Compound  Space group  Case  Theory  Result
diamond cubic Si  Fd-3m  C(Si)–Ga(Si) complex, charge -1, C3v symmetry  PBEsol at r2SCAN's lattice  mean bond length d_C–Si from the defect C to its 3 nearest Si atoms (64-atom host supercell, 1×1×1 k-mesh) 1.972 angstrom
sinoite (Si2N2O)  -  C(N)–C(N) complex, charge 0, C1 symmetry  HSE06 at r2SCAN's lattice  mean separation of one of the defect's two carbon atoms from 3 neighbouring silicon atoms 1.807 angstrom; average distance between the other carbon atom of the defect pair and 3 neighboring silicon atoms 1.812 angstrom
alpha-quartz SiO2  P3221  C on O's site next to interstitial K, charge 0, C1 symmetry  RPBE at r2SCAN's lattice  mean C–Si distance (defect C to 3 Si neighbours) 1.836 angstrom